| crystal | system | method | remark | result |
|---|---|---|---|---|
| Y in place of Al at the 180° domain wall on (21-30) in wurtzite AlN | an IDB* with a kink every 2½ cells, whose step moves those kinks, at -2% biaxial strain across the polar axis, charge 0, one defect per 81 Å² of wall | HSE06 on r2SCAN+rVV10 geometries | not checked against measurements; a deeper place may be missing | binding energy between defect and domain wall, Eb > 0 for attraction 0.071 eV |
| two-atom system of uncharged Pd and Xe in free space | lowest electronic state found, relative to the separate atoms | scalar-relativistic Hartree-Fock | not checked against measurements | interaction potential at an internuclear distance of 1.4 Å 49.55 eV; interaction potential at an internuclear distance of 1.5 Å 32.55 eV; interaction potential at an internuclear distance of 1.6 Å 21.44 eV; interaction potential at an internuclear distance of 1.8 Å 9.218 eV; interaction potential at an internuclear distance of 2 Å 3.868 eV; interaction potential at an internuclear distance of 2.2 Å 1.596 eV |
| corundum (Al2O3) | scandium at the aluminum position (ScAl), charge 0, atom: Al with 6 O at 1.86 to 1.97 Å, 3.7 Å from the defect | HSE06 ΔSCF on r2SCAN geometries | such values missed their lab check, which had only other elements | Al 2p XPS chemical shift relative to the defect-free host 0.04 eV |
| RuCp2 adsorbed on hydroxylated wurtzite ZnO(0001), with 5.6 bridging OH per nm² | coverage 0.92 per nm², intact | r2SCAN+rVV10 | the slab has an unscreened polarization field | net Bader charge of the adsorbate -0.02 e; vacuum level shift ΔE_vac due to adsorption -0.04 eV |